DFT results

DFT-r2SCAN run on palladium diphosphide (110) (space group C2/c), top layer Pd, then P, from the bulk band edges finished: electron affinity = 4.01 eV